Calculated properties

When RbUO3 (space group Pm-3m) is calculated with r²SCANh (remark: doubtful), the computed widest gap in the density of states around E_F is 2.605 eV.

We ran rVV10 on a Sb atom occupying a Te lattice site (site 4 of 4) in TaV3Te8 (space group P-6m2) (1 in 24) (remark: doubtful) and found that its total magnetic moment per cell is 9.014 μ_B.